First-principles data

When the reaction P=O + HCl → P(Cl)-OH of one molecule with one P=O bond in PSG with a cation fraction P/(P + Si) of 1/9 (model Si32P4O74) (at one 1.45 Å bond picked as typical, with the attacked P bonded to O at 1.45, O at 1.57, O at 1.57 and O at 1.58 Å, and the double bond's O to 1 P, before the molecule comes) is calculated with r2SCAN+rVV10 (remark: the glass is a bond-switching model), the Bader atomic charge Q of the attacked phosphorus centre is 3.76 e and the Bader atomic charge of O in the double bond is -1.47 e.